A pair of substitutional manganese (replacing iridium) and interstitial hydrogen atoms in cubic iridium [Fm-3m, no. 225] (1.98 Å pair in a 108-site cell, 4 host atoms common to both first shells, H–Ir coordination number 5) was studied in r2SCAN meta-GGA, where its shortest H-Ir distance equals 1.95 Å.